| Compound | Symmetry | System | Functional | RPA energy of CO bound to a single surface atom minus that at its lowest-energy other site [eV] |
|---|---|---|---|---|
| intermetallic Rh$_{2}$TiIn | C2/m, no. 12 | (001) surface plane, sites: 2 | the study of adsorption in the RPA (on RPBE's orbitals and structures) | -0.06 |
| intermetallic HfTiFe$_{2}$ | P4/mmm, no. 123 | (111) surface plane, sites: 2 | the study of adsorption in the RPA (on RPBE's orbitals and structures) | 0.39 |
| intermetallic MgIr$_{2}$Sn$_{2}$ | P$\bar{3}$m1, no. 164 | (11$\bar{2}$0) surface plane, sites: 2 | the study of adsorption in the RPA (on RPBE's orbitals and structures) | -0.57 |
| magnesium nickel silicide (MgNiSi) | P4/nmm, no. 129 | (001) surface plane, sites: 2 | the study of adsorption in the RPA (on RPBE's orbitals and structures) | 0.32 |
| intermetallic Mg$_{2}$Rh$_{2}$Al | I4/mmm, no. 139 | (001) surface plane, sites: 2 | the study of adsorption in the RPA (on RPBE's orbitals and structures) | -0.30 |
| thorium palladium silicide (ThPd$_{2}$Si$_{2}$) | I4/mmm, no. 139 | (112) surface plane, sites: 2 | the study of adsorption in the RPA (on RPBE's orbitals and structures) | -0.03 |
| CaTaN2 | R-3m | (10-14) surface, sites: 2 | the study of adsorption in the RPA (on RPBE's orbitals and structures) | 0.31 |
| Ni2Zn2Ge | P-3m1 | (11-20) surface | the study of adsorption in the RPA (on RPBE's orbitals and structures) | 0.00 |
| Ca2Pd2Sb | Immm | (211) surface, sites: 2 | the study of adsorption in the RPA (on RPBE's orbitals and structures) | -0.08 |
| lanthanum platinum silicide (La$_{2}$Pt$_{6}$Si) | P$\bar{3}$m1, no. 164 | (0001) surface plane | the study of adsorption in the RPA (on RPBE's orbitals and structures) | -0.57 |